Simulation summary

Crystal & System & Functional & Remark & Energy relative to 0.75 perovskite BaTiO3 + 0.25 perovskite BaSnO3 [meV per formula unit] \\
\hline
Sn-alloyed BaTiO$_{3}$ perovskite with 2 Sn on the Ti sublattice per 8 formula units & one SQS supercell, lattice and ions fully relaxed & DFT (LDA) & not checked against measurements & 0.0 \\